DFT results

* tetragonal Al2AsP in P-4m2, No. 115: MS2 energy of mixing from AlP and AlAs in the F-43m structure 8.116 meV/atom